First-principles data

P212121 Ag2GeO3(001) on Aea2 Si2CN4(100); r2SCAN+rVV10; work of separation: 1.82 J/m2; d_min (film–substrate): 1.62 Å; interface dipole: -1.21 eV
F-43m BP(111)B covered by P2_1/m V2O5(001); r2SCAN+rVV10; work of separation: 1.53 J/m2; d_min (film–substrate): 1.32 Å; interface dipole: 2.14 eV
Fm-3m Cs2ZrCl6(110) covered by Cmcm LaRh(010); r2SCAN+rVV10 (remark: this method failed a lab check: work of separation); work of separation: 0.38 J/m2
P-3m1 Nd2O2S(0001) covered by P4_12_12 TeO2(110); r2SCAN+rVV10; work of separation: 0.67 J/m2; d_min (film–substrate): 2.35 Å; interface dipole: 0.37 eV
Cmce BaSiN2(010) covered by I4/mmm TiAl3(001); r2SCAN+rVV10 (remark: this method failed a lab check: work of separation); work of separation: 0.60 J/m2
Fm-3m VN(100) on Pna21 BiInO3(110); r2SCAN+rVV10 (remark: this method failed a lab check: work of separation); work of separation: 0.78 J/m2
I4/mmm K2HgO2(001) on Cmce P(010); r2SCAN+rVV10; work of separation: 0.29 J/m2; d_min (film–substrate): 3.44 Å; interface dipole: -1.37 eV
P42/mnm MoO2(100) on Fm-3m LiI(100); r2SCAN+rVV10 (remark: this method failed a lab check: work of separation); work of separation: 0.34 J/m2